{"formula": "Si2B3O6N", "sg": "R32, #155", "xc": "r2SCAN, static, by perturbation theory", "static SHG d_max (parallel polarizations) [pm/V]": 2.90, "powder average of the second-order non-linear coefficient d at zero frequency [pm/V]": 2.00}
{"formula": "Cs4Al3Ti4BO16", "sg": "I-42m, #121", "xc": "r2SCAN, static, by perturbation theory", "static SHG d_max (parallel polarizations) [pm/V]": 4.22, "powder average of the second-order non-linear coefficient d at zero frequency [pm/V]": 3.09}
{"formula": "Ga19P7Se13", "sg": "Cm, #8", "xc": "r2SCAN, static, by perturbation theory", "static SHG d_max (parallel polarizations) [pm/V]": 52.24, "powder average of the second-order non-linear coefficient d at zero frequency [pm/V]": 24.32}
{"formula": "phosphoryl nitride (PON)", "sg": "Cc, #9", "xc": "r2SCAN, static, by perturbation theory", "static SHG d_max (parallel polarizations) [pm/V]": 3.59, "powder average of the second-order non-linear coefficient d at zero frequency [pm/V]": 2.16}